According to revPBE, YCo3Ni2 in Cmmm (remark: doubtful: it includes the strain energy of another functional's geometry) has an energy of mixing from YNi5 and YCo5 in the P6/mmm structure of 29.46 meV/atom.